DFT results

Crystal, Space group, Method, Magnetic moment [μB/atom]
Sr6InAl, I4/mmm, r2SCAN, 0.00
Na3GdF7, P1, r2SCAN, 0.55
NiPd₇, Fm3̄m, r2SCAN, 0.43
Rb4NpO6, R-3c, r2SCAN, 0.00
Li₃NpCl₈, R3̄m, r2SCAN+rVV10, 0.17
T′-type La₃Ni₂O₆, -, r2SCAN+U, 0.00
SrV₆O₁₁, P2₁/m, r2SCAN+U, 0.33
CoPt₂Zn, P4/mmm, r2SCAN, 0.62